Computed values

* tetragonal Ba2LaFe3O8 (No. 123): r2SCAN+U mean net atomic charge of Ba from Bader analysis 1.56 e, mean net atomic charge of La from Bader analysis 2.14 e, mean net atomic charge of Fe from Bader analysis 1.80 e, mean net atomic charge of O from Bader analysis -1.33 e
* Ba6Al5N (R-3c): r²SCAN mean net atomic charge of Ba from Bader analysis 1.11 e, mean net atomic charge of Al from Bader analysis -0.97 e, mean net atomic charge of N from Bader analysis -1.85 e
* orthorhombic Lu3Ga5 (No. 62): r²SCAN mean net atomic charge of Lu from Bader analysis 1.50 e, mean net atomic charge of Ga from Bader analysis -0.90 e
* BaPd2In2 (C2/m): r²SCAN mean net atomic charge of Ba from Bader analysis 1.30 e, mean net atomic charge of Pd from Bader analysis -0.79 e, mean net atomic charge of In from Bader analysis 0.15 e
* Sc6PTe3S2 (C2/m): r²SCAN mean net atomic charge of Sc from Bader analysis 1.58 e, mean net atomic charge of P from Bader analysis -2.16 e, mean net atomic charge of Te from Bader analysis -1.31 e, mean net atomic charge of S from Bader analysis -1.70 e
* tetragonal Y2CoAl8 (No. 123): r²SCAN mean net atomic charge of Y from Bader analysis 1.28 e, mean net atomic charge of Co from Bader analysis -3.82 e, mean net atomic charge of Al from Bader analysis 0.16 e
* rhombohedral InP2S6 (No. 146): r2SCAN+rVV10 mean net atomic charge of In from Bader analysis 1.41 e, mean net atomic charge of P from Bader analysis 1.46 e, mean net atomic charge of S from Bader analysis -0.72 e
* triclinic copper(II) hexafluorozirconate (No. 2): r²SCAN mean net atomic charge of Cu from Bader analysis 1.49 e, mean net atomic charge of Zr from Bader analysis 2.90 e, mean net atomic charge of F from Bader analysis -0.73 e
* BaPt2Zn5 (Immm): r²SCAN mean net atomic charge of Ba from Bader analysis 1.33 e, mean net atomic charge of Pt from Bader analysis -1.36 e, mean net atomic charge of Zn from Bader analysis 0.28 e
* triclinic C13H15ClO7 (No. 1): r2SCAN+rVV10 mean net atomic charge of C from Bader analysis 0.38 e, mean net atomic charge of H from Bader analysis 0.25 e, mean net atomic charge of O from Bader analysis -1.21 e, mean net atomic charge of Cl from Bader analysis -0.32 e
* monoclinic K5H3F2 (No. 12): r²SCAN mean net atomic charge of K from Bader analysis 0.82 e, mean net atomic charge of H from Bader analysis -0.77 e, mean net atomic charge of F from Bader analysis -0.88 e
* orthorhombic calcium chromate(VI) (No. 63): r²SCAN mean net atomic charge of Ca from Bader analysis 1.67 e, mean net atomic charge of Cr from Bader analysis 2.21 e, mean net atomic charge of O from Bader analysis -0.97 e
* monoclinic C12H16Cu3N16O2 (No. 12): r2SCAN+rVV10 mean net atomic charge of Cu from Bader analysis 0.91 e, mean net atomic charge of C from Bader analysis 0.52 e, mean net atomic charge of O from Bader analysis -1.14 e, mean net atomic charge of N from Bader analysis -0.48 e, mean net atomic charge of H from Bader analysis 0.06 e
* trigonal Rb2Pt(OH)6 (No. 147): r2SCAN+rVV10 mean net atomic charge of Rb from Bader analysis 0.89 e, mean net atomic charge of Pt from Bader analysis 1.63 e, mean net atomic charge of O from Bader analysis -1.14 e, mean net atomic charge of H from Bader analysis 0.57 e
* hexagonal Y2Ni3Ge (No. 194): r²SCAN mean net atomic charge of Y from Bader analysis 1.52 e, mean net atomic charge of Ni from Bader analysis -0.74 e, mean net atomic charge of Ge from Bader analysis -0.83 e
* orthorhombic La2ScHfPt2 (No. 72): r²SCAN mean net atomic charge of La from Bader analysis 1.17 e, mean net atomic charge of Sc from Bader analysis 1.52 e, mean net atomic charge of Hf from Bader analysis 1.49 e, mean net atomic charge of Pt from Bader analysis -2.67 e